First-principles data

crystal	space group	case	method	remark	result
Li2TlAsBr6	R-3	-	MACE-MPA-0 (machine-learned potential)	-	lowest optical phonon at the zone centre (negative if imaginary) 21.87 cm⁻¹
RbNaS	P4/nmm	-1% uniaxial strain along [001]	HSE06@PBE	-	calculated smallest direct gap 3.564 eV
VMo2	Cmcm	-	DFT-PBEsol	without LO-TO splitting	top optical phonon 300 cm⁻¹
Sc2Ta3TiFe6	I4mm	-	PET-OMat-S (machine-learned potential)	-	shear modulus (Hill average) 80.90 GPa; Young's modulus (Hill average) 209.2 GPa; highest zone-centre vibration of the computed cell 311.0 cm⁻¹; energy of mixing from ScTi2Fe3 and ScTa2Fe3 in the P4/mmm structure -11.60 meV/atom; Poisson's ratio (Hill average) 0.293; longitudinal speed of sound in a polycrystal 5.308 km/s
Rb3NbSe4	I-43m	-	DFT-PBEsol	doubtful: the cell is unstable against strain in DFT	elastic constant C11 35.81 GPa; elastic constant C12 3.87 GPa; elastic constant C44 -5.35 GPa
LaNi2Ge	R-3m	-	DFT-r2SCAN	-	volume 18.0 Å³ per atom
SrGa2Se2Te2	Cccm	-	HISS	-	mean electron mass 0.33 electron masses
C11b Ti2Pd	-	-	DFT-PBEsol	-	density of states within about 0.2 eV of the Fermi level 0.620 states/eV per atom; mean Fermi velocity 4.230 10⁵ m/s; Drude plasma energy (mean over directions) 4.522 eV; Drude plasma energy (in the basal plane) 4.756 eV; Drude plasma energy (along c) 4.013 eV; resistivity times mean free path, ρλ (mean over directions) 11.18 10⁻¹⁶ Ω m²
VInSbF6	P3	+2% biaxial strain in the (0001) plane	DFT-r2SCAN	-	largest spin moment on one atom 2.362 μB
Nb3Mo2Ru	P4/mmm	-	PET-OMat-S (machine-learned potential)	-	volume 16.7 Å³ per atom
Nb2Ti2CN2	Imm2	-	optB86b-vdW	-	density of states within about 0.2 eV of the Fermi level 0.481 states/eV per atom
Ti5Ir	Cmmm	-	DFT-r2SCAN	-	volume 16.0 Å³ per atom